Simulation summary

SnY$_2$Te$_4$ (#1), P1 ordering | r2SCAN meta-GGA | formation energy: -1.25 eV per atom
AgZr$_2$ (#65) | DFT-LDA | density of states within about 0.2 eV of the Fermi level: 1.468 states/eV per atom